Calculated properties

## ordered ZnGe0.5Si0.5N2 (P21), temperature: 1000
Boltzmann equation in r²SCAN results
average lattice thermal conductivity at 1000 K from the Boltzmann transport equation with r2SCAN: 11.31 W/m·K
lowest principal lattice thermal conductivity at 1000 K from the phonon Boltzmann equation with r2SCAN force constants: 10.38 W/m·K
max-to-min anisotropy ratio of the phonon thermal conductivity at 1000 K from r²SCAN BTE calculations: 1.22
mean ratio of phonon line width to phonon frequency at 1000 K (DFT-BTE, r2SCAN): 2.66 %
coherence fraction κC/(κP + κC) at 1000 K from r2SCAN BTE calculations: 3.86 %